Calculated properties

YTc2Si in Cmcm, orthorhombic by r²SCAN+rVV10 -> mass density 7.12 g/cm³, energy above the convex hull of competing phases -46 meV per atom, E_coh 6.22 eV atom⁻¹, density of states at the Fermi energy 0.50 per eV per atom
Cu6Mn13Ga5Te24 in C222, orthorhombic by a learned potential, Reuss's bound at 300 K, on a structure that the potential relaxed and DFT didn't -> Reuss-averaged bulk modulus BR at 300 K (ML potential) 46.7 GPa